We ran SG4 on NbCo4Al (space group F-43m, cubic) and found that its wavenumber of the lowest-lying optical phonon at the Brillouin zone centre (negative if imaginary) is 28.98 1/cm.
We ran r²SCAN on Ba2LaTaO6 (space group R-3) (+1.6% uniaxial strain along [1-100]) (remark: doubtful: the cells may differ in a second way, such as a distortion that only some of them made, so their differences needn't come from the stated change) and found that its wavenumber of the lowest-lying optical phonon at the Brillouin zone centre (negative if imaginary) is 67.36 1/cm.
When HfTiO (space group P3m1) (on the lattice of HfZrO) is calculated with MACE-MPA-0 (machine-learned potential), the wavenumber of the lowest-lying optical phonon at the Brillouin zone centre (negative if imaginary) is 81.74 1/cm.
When ZnHgTe2 (space group Pmn21) (at 1 GPa) is calculated with r²SCAN, the wavenumber of the lowest-lying optical phonon at the Brillouin zone centre (negative if imaginary) is 17.33 1/cm.